Calculated properties

Compound, Space group, Case, Method, γ_surf [J m-2]
Pt6ZnSb (331), Fm-3m, -, r²SCAN, 1.51
MgCdZn2O4, I-42m, (102) surface, r²SCAN, 1.14
diniobium carbide (301), Pnma, -, r2SCAN+rVV10, 3.16
Sr2PdSn6 (113), Cmce, -, r²SCAN, 0.74
Ca2Pt4Al3 (101), Cmce, -, r²SCAN, 1.31
ErMn2Ge2 (112), I4/mmm, -, r2SCAN+rVV10, 1.47
Cr4Re (231), I4/m, -, r²SCAN, 2.91
MnP-type platinum silicide (011), -, -, r2SCAN+rVV10, 1.52
Hf3Ge, P42/n, (310) surface, r2SCAN+rVV10, 2.27
Hf2AuAl3 (11-20), R-3m, -, r²SCAN, 1.86
WGeAs (10-1), C2/m, -, r²SCAN, 1.39
hexagonal niobium disilicide (0001), -, -, r²SCAN, 2.39